When a C atom (bonded to O and Co; one of 2 alike) of intact adsorbed CoCp(CO)2 on dehydrated amorphous SiO2 with strained, exposed Si sites and 1.4 free OH/nm² (surface coverage 0.69 nm⁻²) is calculated with PBEsol ΔSCF on r2SCAN+rVV10 geometries (remark: not checked against measurements; one small patch, and a learned potential made the glass; the surface is metastable, as it has a lower form; at best metastable, as a reacted form is lower; less sure, as electrons probably drifted into a level that the hole pulls down), the core-level C 1s binding-energy shift (relative to C bonded to O and Co in gaseous CoCp(CO)2) is 1.06 eV.